With vdW-DF3-opt1, we obtain for the (0001) surface of Cu3In2 (space group P-3m1) (10.8 Å film) a work function of 4.3 eV.

With DFT-r2SCAN, we obtain for tetragonal Zr2TiCu(1 1 0) surface (space group P4/mmm) (6.5 Å thick film) a work function of 3.8 eV.